DFT results

Within HSEsol, Pd10CdIn intermetallic (C2/m) is found to have an energy of mixing from Pd5In and Pd5Cd in the Cmmm structure of -2.838 meV/atom.